crystal & space group & functional & result & measured \\
\hline
Kr & Im-3m & DD-r2SCANH & computed band gap E$_{g}$ 12.1 eV & Kr (solid, Fm-3m): band gap 11.7 eV (from Wannier series limit, n=2 and 3 lines, optical exciton series) \\
FeCoSi & P3m1 & MGGAC & net spin moment 1.0 μ_B/atom & - \\
Hg2ZnSeTe2 & P3m1 & vdW-DF & K$_{0}$ 37 GPa & - \\
Ga4TeSe3 & R3m & SevenNet-0+D3(BJ) (machine-learned potential) & K$_{0}$ 30 GPa & - \\